Calculated properties

Calculations on ZnPb₃S₄ (P4/mmm) (lattice fixed to that of Pb₃SnS₄) with TASK yield a theoretical lowest direct bandgap of 1.508 eV.